Calculated properties

lithium palladium silicide (Li2Pd5Si) [Cmcm, No. 63]
functional: r2SCAN
formation energy from the elements: -0.48 eV per atom

Ir3Si2 [P-3m1], dilute Sn solute
functional: r2SCAN
solution energy of Sn: 1.03 eV
Sn solution enthalpy at saturation: 1.53 eV
misfit volume of Sn: 10.2 Å3